## SiCl2N(CH3)2 adsorbed on Si/Ti-terminated Ti5Si3(0001)
rev-vdW-DF2 results
remark: the program warned about an electronic state
d(N_ads–Ti_surf), shortest: 2.35 angstrom
d(Si_ads–Ti_surf), shortest: 2.54 angstrom
d(Cl_ads–Ti_surf), shortest: 2.66 angstrom
C-N bond length of the adsorbed species: 1.48 angstrom
N-Si bond length of the adsorbed species: 1.79 angstrom
Si-Cl bond length of the adsorbed species: 2.17 angstrom